Calculated properties

formula  space group  case  theory  remark  calculated Eg [eV]  lab value
monoclinic Ta2LuScO8  #3  uniaxially strained by -1.5% along [001]  DFT-PBE  -  4.1  -
GeSi7  P-43m  -1.2% biaxial strain in the (001) plane  GW (G0W0@PBE)  -  0.8  -
rhombohedral ZrMg2GeO6  #146  -  DFT-PBEsol  -  4.0  -
trigonal ordered In0.5Ga0.5AsN2  #156  -  DFT-PBEsol  -  0.0  -
tetragonal Sn5MgO6  #99  -  DFT (LDA)  -  0.5  -
sinoite (Si2N2O)  -  -3% (001) biaxial strain, out-of-plane dimension fixed  HSE06@PBE  -  7.0  -
tetragonal ordered Ba0.5Sr0.5TiO3  #99  under uniaxial strain of +2.4% in the [100] direction, other dimensions fixed  DFT-PBE  -  1.8  Ba0.5Sr0.5TiO3 (alloy, Pm-3m): optical gap 3.96 eV (film)
1T-PtS2  -  ε_biax = -2.4% in the (0001) plane  DFT-r2SCAN  -  0.8  unstrained PtS2 (P-3m1): band gap 0.95 eV
rhombohedral ordered In0.75Ga0.25As0.5Sb0.5  #160  uniaxially strained by +1% along [11-20]  PBE+D3(BJ)  -  0.0  -
orthorhombic ordered Ga0.5Al0.5As0.25P0.75  #42  uniaxially strained by +2% along [010]  HSE06@PBE  doubtful: the k-points may have missed a band edge, or a crossing of bands  2.1  -
trigonal Al3In3PAs5  #156  -  PBE+D3  -  0.7  -
cubic AlB3As4  #215  -4.5% (001) biaxial strain, out-of-plane dimension fixed  GFN1-xTB (tight binding)  -  0.0  -